## Cu2GaAlSe4 (I-4, tetragonal), [110]–[001] shear strain: +1.8%
DFT-HSE06 results
lowest zone-centre optic mode frequency (negative when imaginary): 63.67 cm^-1

## GaAl3As3Sb (Cm)
PBEsol+D3 results
computed electronic band gap: 0.87 eV